Computed values

[transition-state theory on r2SCAN+rVV10] wurtzite CoO(0001) with 5.7 bridging OH per nm² (a model of cobalt's native oxide), butanethiol adsorbed, 1.40 nm² cell, gas at 10 Pa (remark: not checked against measurements; includes a rearrangement of the surface): log10 of the equilibrium site occupancy (fraction of sites) by the intact molecule at 250 °C, neglecting reactions = -3.1
[HSE06 ΔSCF on r2SCAN geometries] amorphous InGaZnO4 (cooled at 270 K/ps), Zn atom (neighbours O at 1.91, 1.95 and 2.00 Å; H at 1.69 Å; nearest metal Zn at 3.02 Å; 1.69 Å from the defect) at an O vacancy holding one H (charge -1; as H on metal; the missing O was bonded to 2 In and 2 Zn; nearest metals Zn at 1.7 Å, Zn at 1.9 Å, In at 2.7 Å, In at 2.7 Å and Ga at 3.2 Å) (remark: not checked against measurements; a learned potential made the glass; metals trap two of the electrons, and in HSE06 such forms are almost never as stable as charge +1; includes a lasting rearrangement of the glass; without the cell's charged background, about 0.2 eV higher per unit of positive charge): Zn 2p binding energy relative to the average for zinc in the defect-free film = 0.08 eV
[r2SCAN+rVV10] clean Ru(0001), tetrakis(dimethylamido)titanium adsorbed on a full inhibitor layer of butanethiol (bound by BuSH → C4H9S* + ½ H2; 5.7 per nm²), less one molecule per cell,, cell footprint 1.57 nm²: closest H···H contact between the adsorbed molecule and the inhibitor layer = 2.19 Å, height of the precursor Ti atom above the topmost heavy atom of the undisturbed layer = 2.7 Å, total Bader charge of the adsorbed molecule = 0.01 e
[rev-vdW-DF2] SiH2OCH(CH2N(CH3)2)(CH3)(a) fragmentation to SiHOCH(CH2N(CH3)2)(CH3)(a) + H(a) on (111)-oriented NiSi2 with a terminating layer of Si (remark: not checked against measurements): ΔrE for separately adsorbed species = 0.28 eV
[PBE0-D3(BJ)//ωB97X-D3(BJ)] InBr⁺ + I + 2e⁻ channel in electron ionization of gaseous InBrI (remark: not checked against measurements): thermochemical threshold at 0 K = 10.16 eV
[HSE06 on r2SCAN geometries] amorphous In-Ga-Zn oxide (In:Ga:Zn = 4:2:3), In atom (bonded to 6 O; 2.58 Å from the defect) at interstitial H (charge +1; as a hydroxyl; nearest metals Zn at 2.3 Å, In at 2.6 Å, In at 2.6 Å, Zn at 2.6 Å and In at 3.0 Å) (remark: such values missed their lab check, which had only other elements; a learned potential made the glass; the structure isn't a minimum in HSE06; includes a lasting rearrangement of the glass): QCC C_Q for In-115 = 170 MHz
[transition-state theory on rev-vdW-DF2//r2SCAN+rVV10] clean Cu(111), reaction Hf(NMe2)4 → C8H23HfN4* + H* (by C-H scission; Hf(NMe2)4 = tetrakis(dimethylamido)hafnium) at a full inhibitor layer of butanethiol (bound by BuSH → C4H9S* + ½ H2; 6.1 per nm²), less one molecule per cell,, 1.48 nm² surface unit cell, gas-phase pressure of 10 Pa (remark: not checked against measurements; a higher saddle may lie on the way; a product has no bond to the surface, and might desorb; with estimated vibrations): common logarithm of the net per-site reaction rate in s⁻¹ at 150 °C, competition from other reactions ignored = -35.3, common logarithm of the net per-site reaction rate in s⁻¹ at 250 °C, competition from other reactions ignored = -29.6, common logarithm of the net per-site reaction rate in s⁻¹ at 350 °C, competition from other reactions ignored = -25.7
[HSE06-D3(BJ)//r2SCAN+rVV10] GaN (0001) face covered with adsorbed hydrogen, neutral Al atom on Ga's site, three out of four top-layer atoms carry H, 1.05 nm² simulation cell (remark: r2SCAN+rVV10 missed its lab check): segregation energy from the fifth atomic layer to the top atomic layer (a covered site) (negative if favourable) = 0.59 eV, segregation energy from the fifth atomic layer to the top atomic layer (a threefold site) (negative if favourable) = 0.34 eV, third-atomic-layer segregation energy referenced to the fifth atomic layer (negative if exothermic) = 0.00 eV
[DFT-r2SCAN] wurtzite gallium nitride [P6_3mc], complex formed by Mg on the Ga site and a N-site vacancy (Mg_Ga–V_N), lowest-energy configuration for each charge state (remark: its two charges lie on unlike sites or axes; not checked against measurements): transition level ε(2+/0) measured from the VBM = 0.23 eV, pressure dependence of the (+2/0) level above EV, d(ET − EV)/dP = -37 meV/GPa, ∂(E_CBM − ε(+2/0))/∂P = 73 meV/GPa
[r2SCAN+rVV10] free-standing (001) slab of polar orthorhombic (Pca21) Hf0.5Zr0.5O2 with 6 cation layers, polar axis c, Hf and Zr in alternate planes, at -1.5% biaxial strain, with 1 × (OH⁻ added on the positive face and H⁺ added on the negative face) per 26 Å² cell (remark: not checked against measurements): ECN of cation layer 1 from the P+ surface = 5.6, ECN of cation layer 2 from the P+ surface = 6.8, ECN of cation layer 3 from the P+ surface = 6.8, ECN of cation layer 4 from the P+ surface = 6.8, ECN of cation layer 5 from the P+ surface = 6.7, ECN of cation layer 6 from the P+ surface = 5.8
[r2SCAN+rVV10//rev-vdW-DF2] the reaction NbH3* → NbH2* + H* on Si-terminated NbSi2(10-12) (remark: this method puts whole depositions too far uphill; the surface itself rearranges): ΔrE for separately adsorbed species = -0.39 eV
[one-shot HSE06 on r2SCAN+rVV10 orbitals and geometries] free-standing ZrO2 slab (parent phase: tetragonal P42/nmc, orientation: (001), cation layers: 2), top and bottom surfaces each with 2 H2O added per 26 Å², Miller indices of the 3.6 × 3.6 × 5.2 Å cell (remark: not checked against measurements; the film left that phase as it relaxed, and what it became depends on the search; sensitive to the arrangement of H; the k-mesh can miss a band edge): two-surface average ionization energy (IE) = 6.56 eV, mean of the top- and bottom-surface EAs = 0.66 eV, calculated VBM–CBM gap (counting any surface states) = 5.9 eV